We ran TPSS on CdZnPbSe4 in I-4 (on the lattice of CdZnSnSe4) and found that its hole conductivity effective mass (directional harmonic mean) is 0.168 mₑ. We ran PET-MAD-S 1.6+D3(BJ) (machine-learned potential) on KCN in Cc, #9 and found that its V/N is 22.4 Å³/atom. We ran r²SCAN on HAlTeO5 in C2/c, #15 and found that its theoretical minimum direct energy gap is 2.334 eV. We ran PBEsol+DMFT on K2Cu2CrTe4 in C2/m, #12 and found that its maximum PM-phase persistent d-shell moment is 3.499 μB and its largest equal-time local magnetic moment of any d shell is 3.693 μB. When PtCd7 in Fm-3m, #225 is calculated with SevenNet-l3i5 (machine-learned potential), the ΔHf is -0.07 eV atom⁻¹. When YNi2Ga in P6_3/mmc, #194 is calculated with SCAN+rVV10, the theoretical band gap is 0.00 eV. When Hf3Nb3Ge2Si in P-62m, #189 is calculated with GGA-PBEsol, the D(E) averaged from about 0.2 eV below to about 0.2 eV above EF is 0.582 states/eV per atom. When AgCuNiSn in Pmmm (on the lattice of AgCuPdSn) is calculated with GGA-PBEsol, the D(E) averaged from about 0.2 eV below to about 0.2 eV above EF is 0.513 states/eV per atom, the average Fermi velocity is 6.334 10⁵ m/s and the highest spin magnetic moment among all atomic sites is 0.000 μB.